Calculated properties

Al3 Ti1 (No. 194) by EAM (force field) => volume per atom 17.3 Å^3/atom
Au1 Hf1 Mg1 Ru1 (No. 216) by r²SCAN => volume per atom 17.0 Å^3/atom
Hg8S6TeSe (Pm) by GGA-PBEsol => volume per atom 26.8 Å^3/atom
Ag1 Hf4 Rh1 (No. 123) by HSE => formation energy per atom -0.41 eV atom⁻¹
Br1 Cl2 Rb1 (No. 166) by HISS => elastic tensor component C13 5.10 GPa, elastic tensor component C33 30.12 GPa, elastic tensor component C44 5.29 GPa, Poisson's ratio from the Hill-averaged bulk and shear moduli 0.319, polycrystalline longitudinal sound velocity 2.351 km s⁻¹, vt (polycrystal) 1.213 km s⁻¹
Mo1 Nb2 Ni3 Ti6 (No. 65) by LDA => DOS within ~0.4 eV of EF 1.112 states/eV per atom
Al1 As2 In3 P2 (No. 156) by r²SCAN => ρ 4.717 g/cc, nearest-neighbor distance averaged over all atoms 2.525 Å, unit cell dimension a 4.160 Å, c-axis length 13.70 Å, ⟨d⟩ from the P site to its 4 NNs 2.555 Å
B2 La1 P1 Rh2 (No. 139) by HSE => elastic tensor component C33 200.1 GPa, elastic tensor component C44 7.28 GPa, Poisson's ratio from the Hill-averaged bulk and shear moduli 0.370
Mg2Zn3O5 (R3m) by GGA-PBEsol => volume per atom 11.8 Å^3/atom
Cd5S2SeTe2 (I-4m2) by r²SCAN => softest optical mode frequency at q = 0 (negative if unstable) 28.67 cm⁻¹, average lattice thermal conductivity at 300 K 3.932 W/m-K, lattice thermal conductivity perpendicular to the c axis at 300 K 4.497 W/m-K, average κL at 300 K (isotopically pure) 3.996 W/m-K
B2Al4P3As3 (P3m1) by r²SCAN+D4 (remark: doubtful) => static dielectric constant 10.4
Mg5 Pd3 Y1 Zn3 (No. 44) by PET-OMat-S (machine-learned potential) (remark: without LO-TO splitting) => highest Γ-point phonon frequency 260 cm⁻¹
Br2 Cl4 Hf1 K2 (No. 87) by PET-OMAD-S (machine-learned potential) => softest optical mode frequency at q = 0 (negative if unstable) 29.29 cm⁻¹
Cd1 Hg1 Te4 Zn2 (No. 160) by GGA-PBEsol => volume per atom 31.1 Å^3/atom
Pb2CrO4 (I4/mmm) by GGA-PBEsol (remark: doubtful: the cell is unstable against strain in DFT) => elastic tensor component C11 191.2 GPa, elastic tensor component C12 153.1 GPa, elastic tensor component C13 90.99 GPa, elastic tensor component C33 187.3 GPa, elastic tensor component C44 -49.64 GPa
Co1 Ni3 (No. 166) by MACE-MPA-0 (machine-learned potential) => volume per atom 10.9 Å^3/atom